DFT results

| Formula | System | Theory | Remark | Result |
|---|---|---|---|---|
| standard-density a-SiO₂ network prepared by the bond-switch technique | one Kr atom, single-cell bottleneck in a ring containing 10 silicon and 10 oxygen atoms, center-to-nearest-atom distance 2.59 Å in the pristine glass, closest approach 2.85 Å between Kr and O | rev-vdW-DF2 on r²SCAN+rVV10 geometries | the same calculation in r2SCAN+rVV10 missed its lab check on average over such films; the glass is a bond-switching model | permeation activation energy EP (maximum along the most favorable pathway through the glass, measured from the free gas) 0.77 eV; activation energy for diffusion, from the most stable site to the top of the easiest path through the glass 1.02 eV |
| methylated silica glass (SiCOH) with three Si atoms for every two methyl groups (simulation cell Si₂₇C₁₈O₄₅H₅₄) | one Ar atom | r²SCAN+rVV10 | not checked against measurements; the glass is a bond-switching model; in some cells what the saddle joins is unconfirmed, or the top is approximate, as no saddle converged | energy barrier for permeation from the gas phase to the highest saddle point on the most favourable path through the glass, median across 5 simulation cells 0.15 eV; median ZPE-corrected permeation barrier over 5 cells, from the free gas to the highest point of the easiest path through the amorphous network 0.17 eV; activation energy for diffusion, from the most stable site to the top of the easiest path through the glass (median of 5 cells) 0.37 eV; diffusion barrier height ΔE‡ + ΔZPE (highest point of the easiest path through the glass minus the lowest site, median of 5 cells) 0.37 eV |